First-principles data

ordered Ba0.25Sr0.75S [#65], neutral sulfur vacancy (next to 2 Ba and 4 Sr), 48-atom supercell by PBEsol0 (remark: doubtful) → calculated maximum gap around the Fermi energy 2.987 eV, M_tot per cell 0.001 Bohr magnetons
Cd2Zn5S5Te2 [#160], neutral tellurium vacancy (site 2 of 2), 42-atom supercell by M05-2X → calculated maximum gap around the Fermi energy 3.310 eV, calculated energy of the lowest unoccupied state relative to the highest occupied state 3.310 eV
Cd5ZnSTe5 [P3m1], In substituting for Cd (site 4 of 5), 1 in 15 by HSEsol → calculated maximum gap around the Fermi energy 0.424 eV, calculated energy of the lowest unoccupied state relative to the highest occupied state 0.000 eV
Pb2CdSSe2 [Imm2], neutral Se-on-S antisite, 30-atom cell by r²SCAN+rVV10 → calculated maximum gap around the Fermi energy 0.550 eV, calculated energy of the lowest unoccupied state relative to the highest occupied state 0.550 eV
Cs4HClBr2 [#10], sulfur substituting for chlorine, site fraction 1/4 by DFT (r2SCAN) → calculated maximum gap around the Fermi energy 3.620 eV, calculated energy of the lowest unoccupied state relative to the highest occupied state 0.032 eV
orthorhombic lanthanum indate [#62], phosphorus substituting for oxygen (4-fold site), site fraction 1/24 by hybrid DFT (HSE06) → calculated maximum gap around the Fermi energy 1.687 eV, calculated energy of the lowest unoccupied state relative to the highest occupied state 1.687 eV, M_tot per cell 1 Bohr magnetons, max. atomic spin moment m_s 0.478 Bohr magnetons
pseudobrookite magnesium dititanate, palladium substituting for titanium, site fraction 1/12 by DFT (PBEsol) → calculated maximum gap around the Fermi energy 1.787 eV, calculated energy of the lowest unoccupied state relative to the highest occupied state 1.787 eV [expt.: undoped MgTi2O5 (Cmcm): band gap = 3.6 eV (298 K)]
SrCaNI [#160] by hybrid DFT (HSE06) → calculated maximum gap around the Fermi energy 3.106 eV, calculated energy of the lowest unoccupied state relative to the highest occupied state 3.106 eV
Sr2Zn3O5 [#71], neutral oxygen vacancy (site 3 of 3), 50-atom supercell by HSEsol → calculated maximum gap around the Fermi energy 1.376 eV, calculated energy of the lowest unoccupied state relative to the highest occupied state 1.376 eV
ScIn3Al4N8 [#156], gallium substituting for indium (site 3 of 3), site fraction 1/9 by hybrid DFT (HSE06) → calculated maximum gap around the Fermi energy 2.208 eV, calculated energy of the lowest unoccupied state relative to the highest occupied state 2.208 eV
Ruddlesden-Popper Ba2ZrO4 [#139] by r²SCAN+rVV10 → calculated maximum gap around the Fermi energy 3.611 eV, calculated energy of the lowest unoccupied state relative to the highest occupied state 3.611 eV
Cs3Y3Zn3BiSe8 [#1], closely spaced impurity pair by hybrid DFT (HSE06) → calculated maximum gap around the Fermi energy 1.360 eV, calculated energy of the lowest unoccupied state relative to the highest occupied state 1.360 eV